r²SCAN run on La2Pt2Si3Ge in Amm2 finished: bulk modulus = 119 GPa
r²SCAN run on Ca3N3Si in R-3 finished: elastic constant C33 = 144.1 GPa, elastic constant C44 = 64.22 GPa, Poisson's ratio (Hill average) = 0.226, longitudinal speed of sound in a polycrystal = 7.714 km/s, transverse speed of sound in a polycrystal = 4.590 km/s, elastic Debye temperature = 607.7 K
r²SCAN run on Au5InPd6 in Immm finished: density of states within about 0.4 eV of the Fermi level = 0.416 states/eV per atom
r²SCAN run on Al2InN6Sc3 in Pm, magnesium dopant on a scandium site (Mg_Sc) (site 2 of 3), 1 out of 12 finished: lattice constant a = 5.348 Å, lattice constant b = 3.101 Å, lattice constant c = 7.618 Å, mean distance from the doped site to its 6 nearest neighbours = 2.261 Å, change in volume per atom = -0.406 %
v2-sregTM run on Co2SnZr2 (110) in Cmmm, film 7.4 angstroms in thickness finished: work function = 3.63 eV
WC run on In4Rh (001) in P4/mmm, film 6.0 angstroms in thickness finished: calculated band gap = 0.00 eV
PET-OMat-S (machine-learned potential) run on Ca2Ni2Zn in Immm finished: lowest optical phonon at the zone centre (negative if imaginary) = 116.6 cm⁻¹
GAM run on C4Si3W in Fmm2 (remark: doubtful: the cells may be in different spin or electronic states, so their differences needn't come from the stated change) finished: density of states within about 0.4 eV of the Fermi level = 0.514 states/eV per atom
HSE run on Ir4RuSc6 in Immm finished: volume = 17.7 Å³ per atom
GGA-PBEsol run on BaPb4Te4S in Immm finished: energy of formation = -0.67 eV per atom
HSE run on Co3Cu10Ni in C2 (remark: doubtful: it includes the strain energy of another functional's geometry) finished: energy of mixing from Co2Cu5 and Ni2Cu5 in the Immm structure = -18.02 meV/atom
optB88-vdW run on Ir5TaW4 in P4/mmm (remark: doubtful: it includes the strain energy of another functional's geometry) finished: energy of formation = -0.35 eV per atom
r²SCAN run on Ag2PdCoF6 in P-1 finished: energy of formation = -1.57 eV per atom
AM05 run on HfNTi in P3m1, carbon dopant on a nitrogen site (C_N), 1 out of 9 finished: density of states within about 0.4 eV of the Fermi level = 0.783 states/eV per atom
r²SCAN run on F2OPt in Pca2_1 finished: mean electron mass = 1.92 electron masses
vdW-DF2 run on Pd2Cu2InSn in I4mm, (100) surface, 5.6 Å film (remark: doubtful: it includes the strain energy of another functional's geometry) finished: surface energy = 0.67 J/m²